DFT results

Formula; System; Method; Remark; Ground-state spin multiplicity
gaseous Mo(MeCp)(CO); name: carbonyl(methylcyclopentadienyl)molybdenum; ωB97M-V//ωB97X-D3(BJ); a ground state's spin is unsure; 2
gaseous Ir(MeCp)(C2H4)⁺; cation of: (ethylene)(methylcyclopentadienyl)iridium; ωB97M-V//ωB97X-D3(BJ); -; 2
gaseous RuBr⁺; cation of: ruthenium monobromide; ωB97M-V//ωB97X-D3(BJ); -; 5
gaseous FeI(CO)4⁺; cation of: tetracarbonyliodoiron; ωB97M-V//ωB97X-D3(BJ); -; 1
gaseous IrOI2⁻; anion of: diiodooxoiridium; ωB97M-V//ωB97X-D3(BJ); -; 3
gaseous TaCp(CO)4; -; ωB97M-V//PBE0-D3(BJ); -; 1
gaseous Mo(acac)3; acac: acetylacetonate; ωB97M-V//PBE0-D3(BJ); -; 4
gaseous OsOF2⁻; anion of: difluorooxoosmium; ωB97M-V//ωB97X-D3(BJ); -; 2
gaseous ZrCl2(OtBu)⁻; anion of: (tert-butoxo)dichlorozirconium; ωB97M-V//ωB97X-D3(BJ); -; 1
gaseous CrOBr2⁺; cation of: dibromooxochromium; ωB97M-V//ωB97X-D3(BJ); spin-contaminated; 2
gaseous CrO2Cl⁻; anion of: chlorodioxochromium; ωB97M-V//ωB97X-D3(BJ); -; 3
gaseous NCl2⁻; in loosely held pieces, anion of: nitrogen dichloride; ωB97M-V//ωB97X-D3(BJ); -; 3
gaseous NbI⁻; anion of: niobium monoiodide; ωB97M-V//ωB97X-D3(BJ); a ground state's spin is unsure; 6
gaseous [WEt5]2; -; ωB97M-V//PBE0-D3(BJ); "spin-contaminated; a ground state's spin is unsure"; 1
gaseous PdOCl; name: chlorooxopalladium; ωB97M-V//ωB97X-D3(BJ); -; 4
gaseous P(NMe2)2; -; ωB97M-V//PBE0-D3(BJ); -; 2